| Formula | System | Functional | Remark | Result |
|---|---|---|---|---|
| Mo (110), bare | reaction C11H19O2* + H2 → Hthd + H* at a full inhibitor layer of 2,2,6,6-tetramethyl-3,5-heptanedione (enol) (bound by Hthd → C11H19O2* + ½ H2; 1.3 per nm²), 1.54 nm² cell | RPBE//r2SCAN+rVV10 | r2SCAN+rVV10 missed its lab check on layers' densities and losses; a higher saddle may lie on the way | saddle-point energy relative to the isolated reactants 1.00 eV; highest energy barrier from a minimum lying on the path itself 1.35 eV |
| bare TiN(100) | Si2Cl6 adsorbed on a full inhibitor layer of aniline (bound by aniline → C6H6N* + ½ H2; 4.5 per nm²), less one molecule per cell,, 1.78 nm² cell | r2SCAN+rVV10 | it binds more strongly between the inhibitors | shortest distance from the molecule's Cl to an inhibitor's H 3.00 Å; precursor Si height above the top non-hydrogen atom of the undisturbed layer 2.8 Å; adsorbate net charge from Bader analysis -0.01 e |
| a-Si3N4 with an areal density of 4.3 per nm² for NH2 and 4.3 per nm² for NH | reaction N-H* + HfCl4 → N-HfCl3* + HCl at a full inhibitor layer of phenol (bound by phenol → C6H5O* + H*; 1.7 per nm²), less one molecule per cell,, 1.16 nm² cell, gas at 10 Pa | transition-state theory on ωB97M-V//r2SCAN+rVV10 | not checked against measurements; its edge-sharing tetrahedra may be unusually reactive; one patch of a glass that a learned potential made; the slab has a lower form; with estimated vibrations | Arrhenius activation energy for reaction from the adsorbed state (250 °C) 0.31 eV; common logarithm of the forward reaction rate coefficient (per second, from the adsorbed state) at 250 °C 10.2; log10 of the reactive sticking coefficient at 250 °C 0.0 |
| a-Al2O3 (7.2 OH/nm²) | reaction Mo(CO)6 → Mo(CO)5* + CO at a full inhibitor layer of octylphosphonic acid (bound by OctPO3H2 → OctPO3H2*; 4.5 per nm²), 1.11 nm² cell, gas at 10 Pa | transition-state theory on optB88-vdW//r2SCAN+rVV10 | not checked against measurements; a structure isn't fully relaxed; from a constrained structure, not a true saddle; one patch of a glass that a learned potential made; the reference layer relaxed to a lower form; the slab has a lower form; with estimated vibrations | common logarithm of the forward reaction rate coefficient (per second, from the adsorbed state) at 250 °C -54.9 |
| Cu (111), bare | reaction C5H9O2* → C5H9O* + O* at a full inhibitor layer of pivalic acid (bound by tBuCOOH → C5H9O2* + ½ H2; 3.4 per nm²), 1.48 nm² cell | transition-state theory on rev-vdW-DF2//r2SCAN+rVV10 | r2SCAN+rVV10 missed its lab check on layers' densities and losses; with estimated vibrations | Arrhenius activation energy for the forward reaction (250 °C) 1.76 eV; log10 of the forward rate coefficient in s⁻¹ at 250 °C -3.8; log10 of the forward rate per site in s⁻¹ at 250 °C, ignoring the reverse reaction -3.8 |
| bare W(110) | reaction Mo(cht)(CO)3 → C10H7MoO3* + H* (by C-H scission; Mo(cht)(CO)3 = tricarbonyl(cycloheptatriene)molybdenum) at a full inhibitor layer of pyridine (bound by pyridine → C5H4N* + ½ H2; 4.7 per nm²), 1.48 nm² cell | r2SCAN+rVV10 | the inhibitors move aside, over an unknown barrier; the reference layer relaxed to a lower form | atoms-in-molecules (AIM) charge of the reacting C atom at the transition state -0.19 e; atoms-in-molecules (AIM) charge of the reacting H atom at the transition state -0.22 e |
| hydroxylated (-111) surface of monoclinic HfO2 with terminal and bridging OH coverages of 2.3 and 2.3 nm⁻², respectively | HfCl4 adsorbed on a full inhibitor layer of butanethiol (bound by BuSH + OH* → C4H9S* + H2O; 3.8 per nm²), 1.31 nm² cell, gas at 10 Pa | transition-state theory on HSE06-D3(BJ)//r2SCAN+rVV10 | not checked against measurements; it binds more strongly between the inhibitors; rates may be too high at low temperature; with estimated vibrations | log10 θ_eq of the intact molecule at 250 °C, neglecting reactions -2.4 |
| Ru (0001), bare | reaction PC4H11O3* + PC4H10O3* → P2C8H19O5* + H2O* at a full inhibitor layer of butylphosphonic acid (bound by BuPO3H2 → PC4H10O3* + ½ H2; 5.7 per nm²), 1.57 nm² cell | transition-state theory on r2SCAN+rVV10 | this method missed its lab check on layers' densities and losses; a lower path may exist; faster ways of decomposing weren't searched; other bonds change too; the product can fall back, so it assumes a further step that takes 1 s; the products may lie far above their lowest places; with estimated vibrations | common logarithm of the net per-site reaction rate in s⁻¹ at 150 °C, competition from other reactions ignored -9.8; common logarithm of the net per-site reaction rate in s⁻¹ at 250 °C, competition from other reactions ignored -7.9; common logarithm of the net per-site reaction rate in s⁻¹ at 350 °C, competition from other reactions ignored -6.7; common logarithm of the net per-site reaction rate in s⁻¹ at 450 °C, competition from other reactions ignored -5.8 |
| amorphous SiO2 with 4.1 OH per nm² | dicarbonyl(methylcyclopentadienyl)(nitrosyl)molybdenum adsorbed on a full inhibitor layer of acetic acid (bound by AcOH + OH* → C2H3O2* + H2O; 3.4 per nm²), less one molecule per cell,, 1.45 nm² cell, gas at 10 Pa | transition-state theory on r2SCAN+rVV10 | not checked against measurements; one patch of a glass that a learned potential made; the slab has a lower form; with estimated vibrations | log10 θ_eq of the intact molecule at 250 °C, neglecting reactions -7.3 |
| hydroxylated monoclinic ZrO2(-111), with 4.5 bridging OH per nm² | reaction MoO2(acac)2 → MoO2(acac)* + acac* (MoO2(acac)2 = bis(acetylacetonato)dioxomolybdenum), 1.33 nm² cell | optB88-vdW//r2SCAN+rVV10 | r2SCAN+rVV10 missed its lab check on barriers; a lower path may exist; includes a rearrangement of the surface; the saddle may be that of another motion | activation barrier from the adsorbed state 0.82 eV |
| amorphous Si2N2O with 1.7 NH2, 3.4 OH and 3.4 NH per nm² | reaction N-H* + Hf(MeCp)2Me(OMe) → N-Hf(MeCp)2Me* + MeOH (Hf(MeCp)2Me(OMe) = methoxo(methyl)bis(methylcyclopentadienyl)hafnium), 1.18 nm² cell | r2SCAN+rVV10 | one patch of a glass that a learned potential made; the slab has a lower form | d_TS(H–O) of the bond formed in the reaction 1.17 Å; d_TS(Hf–N) of the bond formed in the reaction 2.35 Å; d_TS(N–H) of the bond cleaved in the reaction 1.30 Å; lower bound on the imaginary frequency of the transition state 586 1/cm |
| GaN(0001) with 0.75 ML OH + 0.25 ML H2O on the surface Ga atoms | reaction MoF6 → MoF5* + F*, 1.05 nm² cell | optB88-vdW//r2SCAN+rVV10 | r2SCAN+rVV10 missed its lab check on barriers; other bonds change too; the polar slab has an unscreened field; the saddle may be that of another motion; the slab has a lower form | saddle-point energy relative to the isolated reactants -0.28 eV |
| amorphous MoO3 with 4.1 OH per nm² (a model of molybdenum's native oxide), carrying the product of Ru(dmbd)(CO)3 → Ru(dmbd)(CO)2* + CO | reaction Ru(dmbd)(CO)2* + H2 → Ru(dmbd)(CO)2(H2) (which leaves the surface), 1.46 nm² cell, gas at 10 Pa | transition-state theory on optB88-vdW//r2SCAN+rVV10 | not checked against measurements; a lower path may exist; a spin crossing wasn't calculated; no saddle was found; one patch of a glass that a learned potential made; the precursor's own reaction is doubtful | log10 of the reactive sticking coefficient at 250 °C -12.9 |
| Ge(100)-(2×1) with two H per dimer, one on each dimer atom | reaction MoF6 → MoF5* + F*, 1.28 nm² cell, gas at 10 Pa | transition-state theory on optB88-vdW//r2SCAN+rVV10 | r2SCAN+rVV10 missed its lab check on sticking probabilities; a structure isn't fully relaxed; an electron probably moves on adsorption; its electronic state is in doubt; with estimated vibrations | common logarithm of the forward reaction rate coefficient (per second, from the adsorbed state) at 250 °C -5.6 |
| amorphous Ta2O5 with 4.7 OH per nm² | (1,3-cyclohexadiene)(p-cymene)ruthenium adsorbed, 1.27 nm² cell | r2SCAN+rVV10 | one patch of a glass that a learned potential made; the slab has a lower form | dipole moment change per cell upon adsorption (positive end outward = positive) 0.01 e Å; ZPVE contribution to the adsorption energy 0.06 eV; ΔS_ads (harmonic, 250 °C, 1 bar) -214 J/(mol K) |
| Si0.5Ge0.5(100)-(2×1) slab with one Cl adsorbed on each atom of the surface dimers | reaction Cl* + PH2(tBu) → PH(tBu)* + HCl (PH2(tBu) = (tert-butyl)phosphine), 1.22 nm² cell | r2SCAN+rVV10 | not checked against measurements; one random arrangement of the alloy; the gaseous product is hardly bound there | reaction energy from the separated reactants to the adsorbed products 0.38 eV |
| hexagonal-phase La2O3(0001) hydroxylated to 10.0 OH groups/nm² | reaction [C6H6N]* + MoCl5 → Cl* + [C6H6N]MoCl4 at a full inhibitor layer of aniline (bound by aniline + OH* → C6H6N* + H2O; 3.3 per nm²), less one molecule per cell,, 1.20 nm² cell | r2SCAN+rVV10 | not checked against measurements; the adsorbed precursor is ionized, so this holds only at about one per cell; the slab has a lower form; the surface has many forms, and lower ones may exist | activation barrier from the adsorbed state 0.24 eV |
| AlN(0001), with NH2 on three in four of the top Al atoms and NH3 on the rest, carrying the product of N-H* + MoO2(acac)2 → N-MoO(OH)(acac)2* | reaction MoO(OH)(acac)2* + H2 → MoHO(OH)(acac)* + Hacac, 1.00 nm² cell | optB88-vdW//r2SCAN+rVV10 | not checked against measurements; the polar slab has an unscreened field; the precursor's own reaction is doubtful | reaction energy from the separated reactants to the adsorbed products 0.00 eV; reaction energy from the separated reactants to the separated products 1.10 eV; energy required to desorb the gaseous product 1.10 eV |